DFT results

interstitial O in amorphous InGaZnO4, at a site where it rests at charge 0 as a peroxide ion, with O bonded to Ga at 1.95 Å, Ga at 2.16 Å, and O bonded to Zn at 1.99 Å, Ga at 2.03 Å by HISS (remark: a learned potential made the glass; not checked against measurements, and a related check on crystals missed; a single hole may be bound too weakly; one site in one model; includes a lasting rearrangement of the glass) => transition level below conduction band (0/-1) 0.10 eV, transition level below conduction band (-1/-2) 1.56 eV, transition level above valence band (0/-1) 3.46 eV, transition level above valence band (-1/-2) 1.99 eV
the gas-phase dissociation ReBr⁺ → Re⁺ + Br by ωB97M-V//ωB97X-D3(BJ) (remark: not checked against measurements) => dissociation energy at 0 K 2.66 eV